Simulation summary

We ran r²SCAN on GaPO4 in #65 and found that its shear modulus of elasticity is 151 GPa and its Young's modulus E is 378 GPa.
We ran r²SCAN on FeIr4Al2B in Amm2 and found that its shear modulus of elasticity is 100 GPa and its Young's modulus E is 267 GPa.
We ran r2SCAN+U on Fe3TiO6 in #1 and found that its shear modulus of elasticity is 78 GPa and its Young's modulus E is 207 GPa.
When Mn2Rh2H in Cmce is calculated with r²SCAN, the shear modulus of elasticity is 84 GPa and the Young's modulus E is 215 GPa.